First-principles data

With DFT-PBEsol, we obtain for rhombohedral MgHf2C in R3m a mean atomic volume of 17.8 Å^3/atom.